GGA-PBEsol gives AgAuNi2Pd2Sn2 (space group P3m1) ((2,2) superlattice) a density of 10.18 g/cm³, a nearest-neighbor distance averaged over all atoms of 2.505 angstrom, a lattice parameter a of 3.990 angstrom, a c lattice constant of 20.64 angstrom, a mean Au–neighbor distance (8 nearest neighbors) of 2.742 angstrom and a mean Ag–neighbor distance (8 nearest neighbors) of 2.774 angstrom. PBE+D2 gives a 2D slab of InScSTe2 (remark: doubtful) an electron affinity χ of 4.64 eV. HSE06@PBE predicts that a 2D slab of MoSe2 (2L, θ = 180°, Se-over-hollow registry) has a theoretical minimum vertical band gap of 2.026 eV. r2SCAN meta-GGA predicts that MgGeAsP (space group P-4) ((2,2) superlattice) has a hole effective mass (harmonic mean over directions) of 0.249 m0. PBEsol+D3(BJ) predicts that a 2D slab of ordered In0.5Ga0.5Te (2L, θ = 180°, Te atop Ga) (remark: doubtful) has an electron affinity χ of 3.95 eV. PBE+D3(BJ) predicts that a 2D slab of HfSeTe (bilayer, one layer rotated by 180°, Te directly above Te) has a work function Φ of 4.80 eV. PBE+D3(BJ) gives a sheet of CuAl2S4 (two layers, parallel, S over a deeper S) (remark: doubtful) a work function Φ of 6.62 eV. r2SCAN meta-GGA predicts that Zr2Sn2S4SeTe3 (space group Pm) (2 + 2 superlattice) has an electronic DOS in a window of about ±0.4 eV centered on the Fermi energy of 0.213 states/eV per atom. EAM (force field) gives PtAg2Au2 (space group P2/m) ((1,1) superlattice) a V/N of 16.3 Å³/atom. GGA-PBE gives orthorhombic PtSi (space group Pnma) a theoretical Eg of 0.00 eV. Experiment gives it a band gap of 0 eV (B31, a metal, no gap). DFT-LDA predicts that a sheet of GeBrI (two layers, turned 180°, I over Ge) has a theoretical Eg of 1.81 eV. HSE06@PBE gives a 2D slab of MoTe2 (bilayer, parallel stacking, Te over Mo) (remark: doubtful: the step to a band edge, which was taken from another method's bands, may not hold here) a theoretical minimum vertical band gap of 1.572 eV.